At the r2SCAN meta-GGA level, a Zn atom (bonded to 4 O and 1 H; to 4 O without the defect; 1.71 Å from the defect) at interstitial H (charge -1; as H on metal; nearest metals Ga at 1.6 Å, Zn at 1.7 Å, Ga at 3.1 Å, Ga at 3.1 Å and Ga at 3.1 Å) in low-density amorphous InGaZnO₄ (5.53 g/cm³) (remark: such values missed their lab check; a learned potential made the glass; usually not the lowest form at this charge) shows a C_Q(⁶⁷Zn) of 17.3 MHz and an asymmetry parameter of the nuclear quadrupole interaction of 0.24.